DFT results

Compound & Symmetry & Case & Theory & Remark & Result & observed \\
\hline
ZnO & P3m1 & - & GGA-PBEsol & - & strong-absorption onset (α = 10 μm⁻¹) 2.518 eV; 589 nm reflectivity 13.90 %; index of refraction at 589 nm 2.084; imaginary part of the refractive index at 589 nm 0.413; index of refraction at 193 nm 2.063; imaginary part of the refractive index at 193 nm 0.620 & ZnO (P63mc): refractive index 2.029 (at 589 nm) \\
LaGaO3 & Pm-3m & - & GGA-PBEsol & - & strong-absorption onset (α = 10 μm⁻¹) 4.195 eV; 589 nm reflectivity 16.69 %; index of refraction at 589 nm 2.381; imaginary part of the refractive index at 589 nm 0.000; index of refraction at 193 nm 2.950; imaginary part of the refractive index at 193 nm 1.056 & - \\
Nb2MoO8 & Cmm2 & on the lattice of V2MoO8 & PBEsol0 & - & strong-absorption onset (α = 10 μm⁻¹) 4.663 eV; 589 nm reflectivity 13.93 %; index of refraction at 589 nm 2.191; imaginary part of the refractive index at 589 nm 0.000; index of refraction at 193 nm 2.922; imaginary part of the refractive index at 193 nm 0.914 & - \\
AgLiSiSSe$_2$ & No. 4 & - & r²SCAN & - & strong-absorption onset (α = 10 μm⁻¹) 2.858 eV; 589 nm reflectivity 21.20 %; index of refraction at 589 nm 2.707; imaginary part of the refractive index at 589 nm 0.000; index of refraction at 193 nm 2.231; imaginary part of the refractive index at 193 nm 1.343 & - \\
PbN3Br & P21/m & on the lattice of PbN3Cl & LAK & - & strong-absorption onset (α = 10 μm⁻¹) 3.528 eV; 589 nm reflectivity 18.99 %; index of refraction at 589 nm 2.545; imaginary part of the refractive index at 589 nm 0.000; index of refraction at 193 nm 1.843; imaginary part of the refractive index at 193 nm 1.731 & - \\
AlLuB$_2$O$_6$ & No. 148 & - & TASK & - & strong-absorption onset (α = 10 μm⁻¹) 8.339 eV; 589 nm reflectivity 6.463 %; index of refraction at 589 nm 1.682; imaginary part of the refractive index at 589 nm 0.000; index of refraction at 193 nm 1.847; imaginary part of the refractive index at 193 nm 0.000 & - \\
HgSe & No. 217 & - & TASK & - & strong-absorption onset (α = 10 μm⁻¹) 1.738 eV; 589 nm reflectivity 24.24 %; index of refraction at 589 nm 2.763; imaginary part of the refractive index at 589 nm 0.654; index of refraction at 193 nm 2.041; imaginary part of the refractive index at 193 nm 0.839 & HgSe (F-43m): refractive index 3.46 (at 589 nm) \\
KAlSiO4 & I-4 & -1% biaxial strain in the (001) plane & r2SCAN0 & - & strong-absorption onset (α = 10 μm⁻¹) 9.255 eV; 589 nm reflectivity 3.490 %; index of refraction at 589 nm 1.460; imaginary part of the refractive index at 589 nm 0.000; index of refraction at 193 nm 1.542; imaginary part of the refractive index at 193 nm 0.000 & unstrained KAlSiO4 (kalsilite, P63): refractive index 1.542 (at 589 nm) \\
As$_2$SSe$_2$ & No. 12 & under 2 GPa pressure & rMS-RPBEl & doubtful & strong-absorption onset (α = 10 μm⁻¹) 1.167 eV; imaginary part of the refractive index at 589 nm 2.236 & - \\
orthorhombic perovskite MgTiO3 & Pnma & - & GGA-PBEsol & - & strong-absorption onset (α = 10 μm⁻¹) 2.798 eV; 589 nm reflectivity 22.58 %; index of refraction at 589 nm 2.811; imaginary part of the refractive index at 589 nm 0.000; index of refraction at 193 nm 2.176; imaginary part of the refractive index at 193 nm 1.198 & MgTiO3 (geikielite (hexagonal), R-3): refractive index 2.19 (mean index) \\
TiLiNaTeO$_6$ & No. 146 & - & HSE & - & strong-absorption onset (α = 10 μm⁻¹) 5.280 eV; 589 nm reflectivity 8.755 %; index of refraction at 589 nm 1.840; imaginary part of the refractive index at 589 nm 0.000; index of refraction at 193 nm 2.032; imaginary part of the refractive index at 193 nm 0.770 & - \\
HfPtS3Te & P3m1 & +4.5% uniaxial strain along [0001] & r2SCAN+rVV10 & - & strong-absorption onset (α = 10 μm⁻¹) 1.477 eV; 589 nm reflectivity 35.47 %; index of refraction at 589 nm 3.392; imaginary part of the refractive index at 589 nm 1.317; index of refraction at 193 nm 2.342; imaginary part of the refractive index at 193 nm 1.933 & - \\
GaSe & No. 58 & - & evGW@r2SCAN & - & strong-absorption onset (α = 10 μm⁻¹) 2.689 eV; 589 nm reflectivity 32.99 %; index of refraction at 589 nm 3.699; imaginary part of the refractive index at 589 nm 0.000; index of refraction at 193 nm 1.763; imaginary part of the refractive index at 193 nm 2.667 & GaSe (phase not stated): refractive index 3 (at 514 nm, coarsely rounded value) \\
ScSiO & No. 166 & - & HSE & - & strong-absorption onset (α = 10 μm⁻¹) 1.954 eV; 589 nm reflectivity 39.04 %; index of refraction at 589 nm 4.086; imaginary part of the refractive index at 589 nm 0.972; index of refraction at 193 nm 1.791; imaginary part of the refractive index at 193 nm 1.834 & - \\
NbGaF$_8$ & No. 38 & using the InNbF$_8$ cell parameters & r2SCAN+D3(BJ) & - & strong-absorption onset (α = 10 μm⁻¹) 5.334 eV; 589 nm reflectivity 6.376 %; index of refraction at 589 nm 1.676; imaginary part of the refractive index at 589 nm 0.000; index of refraction at 193 nm 2.142; imaginary part of the refractive index at 193 nm 0.353 & - \\
ZnMg$_4$Se$_5$ & No. 166 & - & N12 & - & strong-absorption onset (α = 10 μm⁻¹) 2.910 eV; 589 nm reflectivity 27.86 %; index of refraction at 589 nm 3.235; imaginary part of the refractive index at 589 nm 0.053; index of refraction at 193 nm 2.189; imaginary part of the refractive index at 193 nm 2.254 & - \\